Calculated properties

paraelectric Al2BaO4, (11-20) facet / r2SCAN / specific surface energy 1.58 J m-2
Li3Mg2Ni2RuO8 (space group Cmm2), (101) surface / r2SCAN / specific surface energy 1.09 J m-2
ZnHf (space group Pm-3m, cubic), (310) facet / r2SCAN / specific surface energy 2.14 J m-2
Ni2Pd13 (space group P-1), (031) surface / r2SCAN / specific surface energy 1.53 J m-2